Simulation summary

When TaMoC2 (#3) is calculated with DFT-LDA, the electronic density of states near the Fermi level (within about 0.4 eV) is 0.592 states/eV per atom.
We ran rev-vdW-DF2 on Sb substituting for Sn in VSnS2Se2 (P-3m1) (1 in 4) and found that its electronic density of states near the Fermi level (within about 0.4 eV) is 0.483 states/eV per atom, its spin polarization near EF is 53.65 %, its net spin magnetisation per cell is 4.115 Bohr magnetons and its largest atomic spin magnetic moment is 1.160 Bohr magnetons.
When a neutral P-on-Ge antisite in CaRh2GeP (I4mm) (25-atom cell) is calculated with r2SCAN meta-GGA, the electronic density of states near the Fermi level (within about 0.4 eV) is 0.495 states/eV per atom.
When a Fe substitutional on Ir (Fe_Ir) (next to 6 Ir, 2 Ru and 5 Si) in RuIr3Si2 (#26) (1 in 12) is calculated with HSE06 hybrid DFT, the electronic density of states near the Fermi level (within about 0.4 eV) is 0.300 states/eV per atom, the spin polarization near EF is 1.47 %, the net spin magnetisation per cell is 3.725 Bohr magnetons and the largest atomic spin magnetic moment is 3.385 Bohr magnetons.
We ran r²SCAN+rVV10 on LaCoPbGeSi (#44) and found that its electronic density of states near the Fermi level (within about 0.4 eV) is 0.386 states/eV per atom and its mixing enthalpy with respect to I4mm LaCoGe2Si and I4mm LaCoPb2Si is 46.08 meV/atom.
We ran DFT (PBEsol) on GdPt2Si2 (#129) and found that its electronic density of states near the Fermi level (within about 0.4 eV) is 0.548 states/eV per atom, its spin polarization near EF is -17.79 % and its largest atomic spin magnetic moment is 6.998 Bohr magnetons.
When Li substituting for Pd in Rh7Pd (Fm-3m) (1 in 4) is calculated with OFR2, the electronic density of states near the Fermi level (within about 0.4 eV) is 1.450 states/eV per atom.
When a Fe substitutional on Co (Fe_Co) (3-fold site) in CoAg (#164) (25% Fe) is calculated with OFR2, the electronic density of states near the Fermi level (within about 0.4 eV) is 0.746 states/eV per atom, the spin polarization near EF is -60.27 %, the net spin magnetisation per cell is 8.232 Bohr magnetons and the largest atomic spin magnetic moment is 2.831 Bohr magnetons.
We ran r2SCAN meta-GGA on a neutral Ta vacancy (V_Ta) (site 2 of 3) in TiTa3Mo4 (#123) (32-atom cell) and found that its electronic density of states near the Fermi level (within about 0.4 eV) is 0.938 states/eV per atom.
We ran mBEEF on a neutral Y vacancy (site 2 of 3) in Y5Zr3N8 (R-3m) (32-atom cell) and found that its electronic density of states near the Fermi level (within about 0.4 eV) is 0.134 states/eV per atom.
In experiments on UBi2 (P4/nmm), the ordered moment is 2.1 μB (Cu2Sb type, for U, neutron diffraction). When UBi2 (P4/nmm) is calculated with MS-B86bl (remark: not the ground state), the electronic density of states near the Fermi level (within about 0.4 eV) is 1.871 states/eV per atom, the spin polarization near EF is 72.73 % and the largest atomic spin magnetic moment is 2.139 Bohr magnetons.
When a neutral Se vacancy (V_Se) (site 3 of 5) in TaSn2SSe5 (#8) (27-atom cell) is calculated with r²SCAN+rVV10, the electronic density of states near the Fermi level (within about 0.4 eV) is 0.301 states/eV per atom.